1. H-terminated Ge(111) (one H per top Ge atom) with 4.8 HCl per nm² adsorbed, removal of one surface atom as GeCl4(g), 1.25 nm² surface cell: rev-vdW-DF2//r2SCAN+rVV10 (remark: not checked against measurements; a rebuilt layer, which a real surface needn't reach; an upper bound) ΔE_removal at the most favorable site found, with any ligands drawn from the surface 3.00 eV
2. initially bare Si(100), with buckled dimers (p(2×2)), after adsorbing 10.2 N per nm², removal of one surface atom as Si(g), 1.18 nm² cell: RPBE//r2SCAN+rVV10 (remark: not checked against measurements; a rebuilt layer, which a real surface needn't reach; an upper bound) ΔE_removal at the most favorable site found, with any ligands drawn from the surface 3.42 eV
3. 4H-SiC(112̄0) with 7.5 Cl per nm² adsorbed onto the initially bare surface, removal of one surface atom as SiCl4(g), 1.07 nm² surface cell: r2SCAN+rVV10 (remark: not checked against measurements; an upper bound) ΔE_removal at the most favorable site found, with any ligands drawn from the surface 4.35 eV
4. initially bare Si0.5Ge0.5(100), with buckled dimers (p(2×2)), after adsorbing 4.9 Cl per nm², removal of one surface atom as SiCl(g), 1.23 nm² cell: r2SCAN+rVV10 (remark: not checked against measurements; an upper bound; one random arrangement of the alloy) ΔE_removal at the most favorable site found, with any ligands drawn from the surface 4.95 eV